DFT results

crystal	symmetry	experiment	functional	remark	E_f [eV per atom]
B1 In1 N2	P-3m1	-	rVV10	-	0.31
germanium dioxide (GeO2)	C2221	GeO2 (phase not stated): formation enthalpy -580 kJ/mol, or -2.004 eV/atom (298 K)	vdW-DF-cx	doubtful: it includes the strain energy of another functional's geometry	-1.44